| Formula | Space group | Method | Volume [Å³ per atom] |
|---|---|---|---|
| Fe2PtCo | Pmmm, #47 | GGA-PBEsol | 12.2 |